First-principles data

crystal, system, method, quadrupole coupling eQVzz/h of ³⁵Cl [MHz], net spin on the atom (in its Voronoi cell) [electrons]
4H-silicon carbide, "Cl–B complex (Cl_C–B_C), 4H polytype, charge +1, spin 1/2, on the hexagonal site of C and the quasi-cubic site of C, about Cs symmetry, nucleus: Cl with 4 Si at 2.24 to 2.49 Å, part of the defect, 2.49 Å from the atom with the most spin", DD-PBE0 on HSE06 geometries, 11.9, 0.016